1. Si (Fd-3m), Ta on Si's site at the perfect screw dislocation, Burgers vector 1/2⟨110⟩, line along ⟨110⟩, core structure: glide set, reconstructed with a double period, one defect per 15.4 Å of line: dielectric-dependent r2SCAN hybrid on r2SCAN geometries (remark: the same calculation in r2SCAN missed its lab check) defect–dislocation binding energy for q = 0, positive for attraction 1.55 eV
2. gallium arsenide (F4̄3m), O_As substitutional defect in the As core of a pure-edge Lomer dislocation, Burgers vector 1/2⟨110⟩, line along ⟨110⟩, glide plane (001), core structure: 5/7 ring, one defect per 16.0 Å of line: r²SCAN (remark: this method missed its lab check in Si; includes the potential of a charged line, which depends on the cell; the crystal between the cell's cores is strongly sheared) defect–dislocation binding energy for q = -1, positive for attraction 2.03 eV
3. SiC (F-43m), interstitial C at the Si core of the Lomer edge dislocation, Burgers vector 1/2⟨110⟩, line along ⟨110⟩, glide plane (001), core structure: 5/7 ring, one defect per 12.3 Å of line: HSE06 on r2SCAN geometries (remark: the same calculation in r2SCAN missed its lab check in Si; the crystal between the cell's cores is strongly sheared) defect–dislocation binding energy for q = +1, positive for attraction 3.96 eV, defect–dislocation binding energy for q = +2, positive for attraction 3.74 eV, defect–dislocation binding energy for q = 0, positive for attraction 4.40 eV
4. iridium (Fm3̄m), substitutional Sb on the Ir site at the 1/2⟨110⟩ edge dislocation, Burgers vector 1/2⟨110⟩, line along ⟨112⟩, glide plane (111), one defect per 9.4 Å of line: r2SCAN on PBEsol geometries (remark: this method missed its lab check in other metals) dislocation binding energy E_b (E_b > 0 means attraction) 2.12 eV